## Mo3Si (trimolybdenum silicide) (space group #223), tantalum diffusion by exchange with a vacancy, on Mo's site, paired with a vacancy of Mo
optB86b-vdW on r²SCAN geometries results
remark: the same calculation in r2SCAN missed its lab check; an upper bound
activation energy of diffusion at a fixed vacancy concentration: 3.08 eV

## wurtzite ZnO (space group P63mc), In on Zn's site next to N on O's site, charge +1, spin 1/2, about C1 symmetry, nucleus: Zn with 3 O at 1.95 to 1.99 Å and 1 N at 1.99 Å, 1.99 Å from the atom with the most spin
r²SCAN on HSE06 geometries results
quadrupole coupling eQVzz/h of ⁶⁷Zn: -9.20 MHz
net spin on the atom (in its Voronoi cell): 0.031 electrons